Computed values

Calculations on KGeTaO5 (space group C2/c) with at 0 K, the Pockels tensor yield a max. clamped EO coefficient rij of 0.00 pm/V, a max. n³r^S/ε (ε parallel to the field) of 0.00 pm/V and a clamped n³r along the optimal direction of 0.0 pm/V.
With at 0 K, r²SCAN+rVV10, we obtain for Na₂SbAsSe₄ (space group P1) a max. clamped EO coefficient rij of 30.36 pm/V, a maximum n³r (clamped) of 876.3 pm/V and a constant-strain n³r normalised by the permittivity along the field for the most favourable direction of 56.55 pm/V.
With at 0 K, r²SCAN, we obtain for YWN3 (space group R3c) a max. clamped EO coefficient rij of 16.73 pm/V, a max. n³r^S/ε (ε parallel to the field) of 15.18 pm/V and a clamped n³r along the optimal direction of 547.2 pm/V.
With at 0 K, r²SCAN+D4, we obtain for AuCl (space group P3221) a max. clamped EO coefficient rij of 1.02 pm/V, a maximum n³r (clamped) of 7.5 pm/V and a constant-strain n³r normalised by the permittivity along the field for the most favourable direction of 1.89 pm/V.
With at 0 K, r²SCAN, we obtain for rhombohedral BiAlO₃ (space group R3c) a max. clamped EO coefficient rij of 21.15 pm/V, a clamped n³r along the optimal direction of 265.6 pm/V and a max. n³r^S/ε (ε parallel to the field) of 6.43 pm/V.
Calculations on Ag2Al2Se3S (space group C2) with at 0 K, r²SCAN yield a max. clamped EO coefficient rij of 2.40 pm/V, a constant-strain n³r normalised by the permittivity along the field for the most favourable direction of 4.12 pm/V and a maximum n³r (clamped) of 34.7 pm/V.
Calculations on LiAg2SbSeS3 (space group Pmn21) with at 0 K, r²SCAN yield a max. clamped EO coefficient rij of 7.81 pm/V, a maximum n³r (clamped) of 144.1 pm/V and a constant-strain n³r normalised by the permittivity along the field for the most favourable direction of 15.26 pm/V.
Calculations on Be₄NbVN₆ (space group P1) with at 0 K, r²SCAN yield a max. clamped EO coefficient rij of 12.52 pm/V, a max. n³r^S/ε (ε parallel to the field) of 8.84 pm/V and a clamped n³r along the optimal direction of 283.4 pm/V.
Calculations on NbVTe2Cl6O2F8 (space group Cm) with at 0 K, r²SCAN+rVV10 yield a max. clamped EO coefficient rij of 15.17 pm/V, a maximum n³r (clamped) of 85.1 pm/V and a constant-strain n³r normalised by the permittivity along the field for the most favourable direction of 11.78 pm/V.
Calculations on CuScS₂ (space group P3m1) with at 0 K, r²SCAN yield a max. clamped EO coefficient rij of 5.11 pm/V, a clamped n³r along the optimal direction of 145.8 pm/V and a max. n³r^S/ε (ε parallel to the field) of 12.16 pm/V.
With at 0 K, r²SCAN, we obtain for K₃Nb₃O₆(BO₃)₂ (space group P31m) a max. clamped EO coefficient rij of 35.89 pm/V, a clamped n³r along the optimal direction of 288.9 pm/V and a max. n³r^S/ε (ε parallel to the field) of 14.50 pm/V.
With at 0 K, r²SCAN, we obtain for silver metaniobate (AgNbO₃) (space group Pmc2₁) a max. clamped EO coefficient rij of 69.92 pm/V, a maximum n³r (clamped) of 1040.3 pm/V and a max. n³r^S/ε (ε parallel to the field) of 11.76 pm/V.
With at 0 K, r²SCAN, we obtain for ScAlN₂ (space group Pna2₁) a max. clamped EO coefficient rij of 2.51 pm/V, a max. n³r^S/ε (ε parallel to the field) of 1.98 pm/V and a clamped n³r along the optimal direction of 29.8 pm/V.
With at 0 K, r²SCAN, we obtain for PbTbF5 (space group P3m1) a max. clamped EO coefficient rij of 3.10 pm/V, a max. n³r^S/ε (ε parallel to the field) of 0.68 pm/V and a clamped n³r along the optimal direction of 14.8 pm/V.
With at 0 K, LDA, we obtain for Ba₇PbBe₄Ti₇O₂₆ (space group Cm) a max. clamped EO coefficient rij of 37.85 pm/V, a maximum n³r (clamped) of 525.4 pm/V and a max. n³r^S/ε (ε parallel to the field) of 10.87 pm/V.
Calculations on YCuSeS (space group P3m1) with at 0 K, r²SCAN yield a max. clamped EO coefficient rij of 4.63 pm/V, a clamped n³r along the optimal direction of 108.6 pm/V and a max. n³r^S/ε (ε parallel to the field) of 6.99 pm/V.
With at 0 K, r²SCAN, we obtain for KAg₂SbS₄ (space group I4̄2m) a max. clamped EO coefficient rij of 6.99 pm/V, a maximum n³r (clamped) of 97.4 pm/V and a constant-strain n³r normalised by the permittivity along the field for the most favourable direction of 10.03 pm/V.
Calculations on TiTeCl₃F₅ (space group Cm) with at 0 K, r²SCAN+D3 yield a max. clamped EO coefficient rij of 22.39 pm/V, a maximum n³r (clamped) of 121.2 pm/V and a max. n³r^S/ε (ε parallel to the field) of 10.28 pm/V.
Calculations on NaLaSn₂(P₂S₆)₂ (space group P1) with at 0 K, r²SCAN yield a max. clamped EO coefficient rij of 23.04 pm/V, a maximum n³r (clamped) of 355.7 pm/V and a max. n³r^S/ε (ε parallel to the field) of 14.00 pm/V.
Calculations on Be₂VN₃ (space group Cc) with at 0 K, r²SCAN yield a max. clamped EO coefficient rij of 6.38 pm/V, a max. n³r^S/ε (ε parallel to the field) of 7.37 pm/V and a clamped n³r along the optimal direction of 133.8 pm/V.
Calculations on silver tetrathioarsenate (Ag₃AsS₄) (space group Pmn2₁) with at 0 K, r²SCAN yield a max. clamped EO coefficient rij of 6.54 pm/V, a maximum n³r (clamped) of 137.1 pm/V and a constant-strain n³r normalised by the permittivity along the field for the most favourable direction of 13.34 pm/V.
With at 0 K, r²SCAN, we obtain for rhombohedral barium metatitanate a max. clamped EO coefficient rij of 26.95 pm/V, a max. n³r^S/ε (ε parallel to the field) of 11.29 pm/V and a clamped n³r along the optimal direction of 309.9 pm/V.
With at 0 K, r²SCAN+rVV10, we obtain for antimonic sulfide (Sb₂S₅) (space group P2₁) a max. clamped EO coefficient rij of 31.81 pm/V, a maximum n³r (clamped) of 610.6 pm/V and a constant-strain n³r normalised by the permittivity along the field for the most favourable direction of 30.90 pm/V.
With at 0 K, r²SCAN, we obtain for InGaSe₅ (space group Cc) a max. clamped EO coefficient rij of 13.81 pm/V, a maximum n³r (clamped) of 312.1 pm/V and a max. n³r^S/ε (ε parallel to the field) of 21.54 pm/V.